Computed values

Ga1 K6 Na3 P4 (P6_3/mmc); r2SCAN+rVV10; Bader partial charge averaged over K sites 0.72 e; Bader partial charge averaged over Na sites 0.78 e; Bader partial charge averaged over Ga sites 0.51 e; Bader partial charge averaged over P sites -1.80 e
KTlSnSe2 (C2/m); r2SCAN+rVV10; Bader partial charge averaged over K sites 0.80 e; Bader partial charge averaged over Tl sites 0.47 e; Bader partial charge averaged over Sn sites 0.70 e; Bader partial charge averaged over Se sites -0.99 e
Co3 Er4 Ga16 (P4/mmm); r2SCAN; Bader partial charge averaged over Er sites 1.45 e; Bader partial charge averaged over Co sites -0.55 e; Bader partial charge averaged over Ga sites -0.26 e
CaMnCuAs2 (I-4m2); r2SCAN; Bader partial charge averaged over Ca sites 1.47 e; Bader partial charge averaged over Mn sites 0.81 e; Bader partial charge averaged over Cu sites 0.07 e; Bader partial charge averaged over As sites -1.17 e
Mg2 O6 Sc1 Ta1 (R3); r2SCAN; Bader partial charge averaged over Mg sites 1.76 e; Bader partial charge averaged over Sc sites 2.11 e; Bader partial charge averaged over Ta sites 3.01 e; Bader partial charge averaged over O sites -1.44 e
Al2 Ga4 Zn1 (P2_1/m); r2SCAN; Bader partial charge averaged over Zn sites -0.09 e; Bader partial charge averaged over Ga sites -0.38 e; Bader partial charge averaged over Al sites 0.82 e
Ag1 C2 Li1 (P-6m2); r2SCAN; Bader partial charge averaged over Li sites 0.90 e; Bader partial charge averaged over Ag sites 0.36 e; Bader partial charge averaged over C sites -0.63 e
Ag1 C3 Sc6 (P2_1/m); r2SCAN; Bader partial charge averaged over Sc sites 1.49 e; Bader partial charge averaged over Ag sites -1.81 e; Bader partial charge averaged over C sites -2.38 e